Calculated properties

r2SCAN+rVV10 run on ScGaAl₂N₄ (space group P1, triclinic) (remark: doubtful: it includes the strain energy of another functional's geometry) finished: heat of formation = -1.43 eV/atom
HSE06 run on Cd₅BeS₅Te (space group P3m1, trigonal) finished: heat of formation = -0.66 eV/atom